{"formula": "thermal ALD of NiSi on Ni/Si-terminated NiSi(111) from Ni(dmap)2, then SiH2Cl2", "case": "doses: 10 Pa for 2 s then 100 Pa for 10 s, with 5 s purges, dmap: 1-dimethylamino-2-propoxide", "xc": "a mean-field microkinetic model on rev-vdW-DF2 (worse than guessing on published processes)", "remark": "this model missed its lab check; the precursor already loosens a ligand as it lands; the model has no sink for the precursor's carbon, so any that stays limits growth; saturation is unsure, as dense layers rebuild the surface; no growth of NiSi, with solid SiO2 favoured; that may be false, as this functional puts deposition too far uphill", "net Ni GPC at 100 °C [atoms/nm²]": 0.00, "net Si GPC at 100 °C [atoms/nm²]": 0.00}